r2SCAN ΔSCF on r2SCAN+rVV10 geometries gives a surface Co atom (bonded to 9 Co, and to N of the adsorbate; level with the adsorbate-free surface's top heavy atom) beside intact adsorbed pyrrole on adsorbate-free Co (0001) facet (adsorbate coverage of 1.19 per nm²) (remark: its lab check passed, but had no case like this; about the mean of a spin-split line) a Co 2p3/2 CLS relative to the substrate component of -0.03 eV, an initial-state component of the Co 2p3/2 binding energy shift with respect to the substrate line of -0.05 eV and a final-state (screening) contribution to the Co 2p3/2 binding energy shift from the substrate line of 0.02 eV. RPBE ΔSCF on r2SCAN+rVV10 geometries predicts that a surface Co atom (bonded to 6 Si, and to Cl and Ta of the adsorbate; 0.5 Å below the adsorbate-free surface's top heavy atom) beside reacted TaCl5 (split into Cl3Ta (on Co and Si), Cl (on Si) and Cl (on Co and Si)) on adsorbate-free (111) surface of CoSi2 with Si/Co/Si as its top three atomic layers (adsorbate coverage of 0.91 per nm²) (remark: its lab check passed, but had no case like this; other products may be lower) has a Co 2p3/2 CLS relative to the substrate component of -0.29 eV.